HSE12 run on Ba2RuAlO6 in Fm-3m (remark: not the ground state) finished: Poisson's ratio (Hill average) = 0.258, longitudinal speed of sound in a polycrystal = 6.859 km/s, transverse speed of sound in a polycrystal = 3.917 km/s, elastic Debye temperature = 564.7 K